Simulation summary

Crystal & Symmetry & Functional & Powder SHG coefficient [pm/V] & Maximum SHG coefficient d for parallel pump and harmonic polarizations [pm/V] & Miller's rule coefficient Δ [pm/V] \\
\hline
KLaGeSe$_{4}$ & No. 4 & r²SCAN & 8.44 & 20.3 & 0.103 \\
LaAg2BiO2Se2 & P4mm & r²SCAN & 108 & 127 & 0.213 \\